Crystal & Symmetry & Theory & Result \\
\hline
InCr$_{3}$VTe$_{8}$ & R3m & r2SCAN+rVV10 & magnetization 0.32 T; P(E$_{F}$) 90 % \\
ZrWO$_{4}$ & I4$_{1}$/amd & r2SCAN+U & magnetization 0.37 T \\
VMnFe$_{2}$ & P4/mmm & r²SCAN & magnetization 1.24 T; P(E$_{F}$) 0.0 % \\
Ni4Al & I4/m & r²SCAN & magnetization 0.33 T; P(E$_{F}$) -53 % \\